When F interstitial defect in amorphous In2O3 (site where it relaxes to a fluoride ion in the -1 charge state, d(F–In) = 2.29, 2.29, 2.56 Å, EF = EC, μ_F = ½E(F2)) is calculated with DD-PBE0 (remark: a learned potential made the glass; not checked against measurements; one site in one model), the energy required to form the defect in charge state -1 is -3.34 eV.

When Vac_Ga-Al_Ga in wurtzite gallium nitride (net spin moment: 1 μB for charge -2, 0 μB for charge -3) is calculated with DD-r²SCAN (remark: from an extrapolated curve; such barriers missed their lab check, and real ones can be far lower), the classical hole trapping barrier from configuration-coordinate potential energy curves, defect charge -3 before capture is 1.91 eV.

When La_Hf-C_O in monoclinic hafnium oxide (charge -2, spin 1/2, on the O site with 4 Hf at a mean 2.20 Å, about C1 symmetry, nucleus: O with 3 Hf at 2.03 to 2.10 Å, 2.84 Å from the atom with the most spin) is calculated with DD-PBE0 on HSE06 geometries, the a_iso(¹⁷O) is -5.97 MHz, the ¹⁷O anisotropic HFCC A_aniso (A∥ = A_iso + 2A_aniso) is -2.10 MHz, the CQ(¹⁷O) is -0.71 MHz and the spin density integrated over the atom's Voronoi cell is 0.015 electrons.

We ran rev-vdW-DF2 on the band of the antisymmetric N-H stretch of weakly hydrogen-bonded NH2 bonded to Hf and Si (one mode per cell) at the reacting site before the step N-Hf(NH2)(NMe2)2* + NH3 → N-Hf(NH2)2(NMe2)* + HNMe2 (earlier: Hf(NMe2)4 binds at N-H and loses NMe2 as HNMe2, then NH3 replaces the grafted group's NMe2 with NH2, releasing HNMe2) on β-Si3N4(0001) with 6.0 NH2 and 6.0 NH per nm² (1.5 nm² cell) and found that its average length of the stretching bonds is 1.026 angstrom.

When the gas-phase dissociative electron attachment e⁻ + GeMe3(O2CH) → GeMe2(O2CH) + CH3⁻ is calculated with CCSD(T)//ωB97X-D3(BJ) (remark: not checked against measurements), the thermochemical threshold at 0 K is 3.49 eV.

We ran HSE06 hybrid DFT on hydrogen interstitial near the interface between orthorhombic Hf0.5Zr0.5O2(100) and amorphous Al2O3 (depth 6.5 Å in o-Hf0.5Zr0.5O2 (from interface 1), 1 O neighbours at q = +1, 1 Hf + 1 Zr neighbours at q = -1) (remark: one site in one model; the H stays a proton, with its electrons on the stack's own atoms) and found that its spin-only total magnetic moment of the supercell, charge state 0 is 1 μB, its nearest-neighbor distance of the H atom, to O, charge state 0 is 0.973 angstrom, its IAO atomic charge of H for the defect in charge state 0 is 0.36 e and its largest atomic Hirshfeld spin population, on Zr, charge state 0 is 0.40 μB.

When diffusion of the interstitial N along the Σ9 (221)[1-10] symmetric tilt grain boundary in CsCl-type RuAl is calculated with r2SCAN meta-GGA (remark: not checked against measurements), the Em along [1-10] is 1.48 eV, the Em along [11-4] is 2.04 eV, the lowest-direction migration energy relative to bulk is -0.50 eV and the migration barrier in the easiest direction minus the bulk's, plus the segregation energy is -1.14 eV.

We ran r2SCAN meta-GGA on La interstitial in a-Al3O3N (q = +1, EF = Eg/2 above the VBM, average of the lowest-energy sites of all cells) (remark: not checked against measurements; a learned potential made the glass) and found that its E_sol (ref. bulk La) is -0.64 eV and its solution energy relative to an isolated La atom is -4.57 eV.

We ran HISS on hydrogen interstitial near the interface between orthorhombic HfO2(100) and amorphous SiO2 (3.5 Å into the orthorhombic HfO2 from interface 1, bonded to 1 O at charge +1, bonded to 3 Hf at charge -1, Fermi level at the VBM of orthorhombic HfO2, against H2 molecules) (remark: one site in one model; the H stays a proton, with its electrons on the stack's own atoms; not checked against measurements) and found that its formation energy of the 0 charge state is 2.99 eV.

We ran PBE0-D3(BJ) on r²SCAN+rVV10 geometries on the reaction Sr-O + NH3 → Sr-NH2 + H-O of one molecule with one Sr-O bond in glassy SrTiO3 (2.61 Å bond (low-product choice), Sr attacked with 8 O neighbours, leaving O with 1 Ti and 3 Sr neighbours at 87°, 104° and 159° to the bond) (remark: the same calculation in r2SCAN+rVV10 missed its lab check on reaction energies; a learned potential made the glass; other bonds change too; the search is unsure in glasses with a metal; the attacked bond doesn't fully break) and found that its product-state energy with the free molecule plus empty glass as the zero of energy (negative = more stable) is -0.07 eV.

We ran HSE06 ΔSCF on r²SCAN+rVV10 geometries on a Si atom (in C4H12NSi; bonded to 2 H and N, and to O of the surface) of the adsorbed product of the step O-H* + SiH2(NEt2)2 → O-SiH2(NEt2)* + HNEt2 on hydroxylated wurtzite ZnO(10-10) (OH_t 3.0 nm⁻², OH_br 3.0 nm⁻², H2O 3.0 nm⁻²) (areal coverage of 0.75 per square nanometer) (remark: its lab check passed, but had no case like this; the product may have lower forms) and found that its Si 2p3/2 core ionization energy (relative to the vacuum level of the surface with no adsorbate, calibrated using one experimental peak) is 105.53 eV.

We ran transition-state theory on RPBE//r²SCAN+rVV10 on the reaction Si3H8(g) → Si3H7* + H* (dissociative adsorption; Si3H7 goes to the Si rest atom and H to the Si adatom) at an adatom and the nearest rest atom (bare Si and bare Si) on clean Si(111)-(2×2) adatom reconstruction (cell cross-section 1.54 nm² parallel to the surface) (remark: r2SCAN+rVV10 missed its lab check on barriers; a lower path may exist) and found that its lg(r/s⁻¹) per free surface site, gas → TS, 1 Torr, 400 °C is -7.2, its lg(r/s⁻¹) per free surface site, gas → TS, 1 Torr, 600 °C is -5.4, its lg(r/s⁻¹) per free surface site, gas → TS, 1 Torr, 800 °C is -4.2 and its lg(r/s⁻¹) per free surface site, gas → TS, 1 Torr, 1000 °C is -3.3.

We ran LAK on r²SCAN geometries on a Zn atom (neighbours O at 1.93, 1.97, 2.06 and 2.09 Å; nearest metal Zn at 3.01 Å; 2.94 Å from the defect) at an O vacancy (charge +2; the missing O was bonded to 4 Zn; nearest metals Zn at 1.5 Å, Zn at 1.9 Å, Zn at 2.8 Å, Zn at 2.9 Å and Zn at 3.0 Å) in amorphous In-Zn oxide (In:Zn = 1:3) (remark: such values missed their lab check; a learned potential made the glass; includes a lasting rearrangement of the glass) and found that its C_Q (e²qQ/h) of ⁶⁷Zn is 22.5 MHz and its EFG tensor asymmetry is 0.64.

When an intermediate of the gas-phase ligand exchange YCl3 + Al(C2H5)3 → Y(C2H5)Cl2 + Al(C2H5)2Cl (singlet, with both the old and the new bonds) is calculated with ωB97X-D3(BJ), the r(Al–Cl) for the bond made in the reaction is 2.34 angstrom and the Al-Cl Mayer bond order (bond formed by the reaction) is 0.55.

When H_i-O_Se in 2H-tungsten diselenide (2H polytype, at the measured lattice, charge 0, C3v symmetry, local vibrational mode: the highest of 4, mainly a stretch of O-H) is calculated with r2SCAN meta-GGA (remark: a nearby empty level may soften the modes too much; the harmonic and anharmonic values are both rough), the single-mode anharmonic fundamental ν01 is 2898 cm⁻¹, the first-overtone band position including anharmonicity is 5230 cm⁻¹, the anharmonic v = 0 → 1 transition wavenumber on deuteration (H → D) is 2205 cm⁻¹, the anharmonic H/D frequency ratio is 1.314 and the relative anharmonic correction to the harmonic frequency is -12.6 %.

When an added O atom (bonded to 3 Ga at 1.90 to 1.92 Å; 1.2 Å into the GaN from the interface at the N face (000-1) of GaN) at an N dangling bond (backed by three Ga) with O in place of the N (charge 0; 1.2 Å into the GaN from the interface at the N face (000-1) of GaN) in a stack of Al2SiO5 film on the GaN(0001) substrate is calculated with HSE06 hybrid DFT (remark: one small model of the interface), the IAO-derived net atomic charge q(O) in the ground state is -0.74 e.